{"formula": "AgB2LiS4", "sg": "I-4, #82", "xc": "PBEsol", "remark": "without LO-TO splitting", "highest Γ-point phonon frequency [1/cm]": 671}